| Crystal | Symmetry | Case | Functional | Remark | Result |
|---|---|---|---|---|---|
| alpha-quartz SiO2 | P3221 | +3% shear strain between [0001] and [11-20] | MVS | doubtful | direction-averaged hole mass mh (harmonic mean) 2.869 m_e |
| tetragonal Ti2Ru2CoCuAl2 | I-4 | - | r2SCAN+rVV10 | - | average volume per atom 13 Å³ per atom |